First-principles data

tetragonal Ni₈In₂Bi (P4/mmm), V_Ni⁰ (site 3 of 3), relative to the pure elements, supercell of 44 atoms by DFT (PBEsol) => formation energy E_f 0.5 eV
tetragonal ordered Sn₀.₂₅Si₀.₂₅Ge₀.₅ (P4̄m2), Ge_Si⁰, relative to the pure elements, supercell of 32 atoms by r2SCAN+rVV10 => formation energy E_f -0.1 eV
monoclinic Ba₃Zn₄Ge₂ (C2/m), V_Ge⁰, relative to the pure elements, supercell of 27 atoms by PET-OMAD-S (machine-learned potential) => formation energy E_f 1.7 eV
orthorhombic Ba₂Au₅Ag₅ (Pmmm), V_Ba⁰ (next to 12 Ag and 6 Au), relative to the pure elements, supercell of 24 atoms by r2SCAN+SOC (remark: doubtful: it includes the strain energy of another functional's geometry) => formation energy E_f 3.1 eV
trigonal Ti₄Si₂CN (P3̄m1), V_Ti⁰ (next to 3 N), relative to the pure elements, supercell of 32 atoms by DFT (PBEsol) (remark: doubtful) => formation energy E_f 3.5 eV
monoclinic KAgCdS₂ (P2/c), Sᵢ⁰, relative to the pure elements, supercell of 30 atoms by HSE06 hybrid DFT => formation energy E_f 0.6 eV
orthorhombic GaBAs₂ (Fmm2), Cuᵢ⁰, relative to the pure elements, supercell of 32 atoms by vdW-DF (remark: doubtful: it includes the strain energy of another functional's geometry) => formation energy E_f 3.3 eV
trigonal ordered MoS₁.₂₅Se₀.₇₅ (P3m1), V_Mo⁰ (site 4 of 4), relative to the pure elements, supercell of 36 atoms by MACE-MPA-0+D3(BJ) (machine-learned potential) => formation energy E_f 4.3 eV
orthorhombic YLu₂TaO₇ (Cmcm), Lu_Y⁰, relative to the pure elements, supercell of 44 atoms by HSE06 hybrid DFT (remark: doubtful: it includes the strain energy of another functional's geometry) => formation energy E_f 0.4 eV
monoclinic In₄Al₃AsSb₆ (Cm), V_In⁰ (site 2 of 4), relative to the pure elements, supercell of 42 atoms by DFT-LDA (remark: doubtful: it includes the strain energy of another functional's geometry) => formation energy E_f 2.3 eV
monoclinic NdH₂O₂Cl (P2₁/m), V_O⁰ (site 1 of 2), relative to the pure elements, supercell of 24 atoms by MACE-MPA-0 (machine-learned potential) => formation energy E_f 4.4 eV
orthorhombic La₂HfO₅ (Cmcm), Hᵢ⁰, relative to the pure elements, supercell of 48 atoms by DFT (PBEsol) => formation energy E_f 1.4 eV